First-principles data

H-terminated Si(111) (one H per top Si atom) with 5.2 HCl per nm² adsorbed, removal of one surface atom as SiCl2(g), 1.15 nm² surface cell / rev-vdW-DF2//r2SCAN+rVV10 (remark: not checked against measurements; a rebuilt layer, which a real surface needn't reach; an upper bound) / E_rem, lowest value among the sites found, any ligands sourced from the surface: 1.68 eV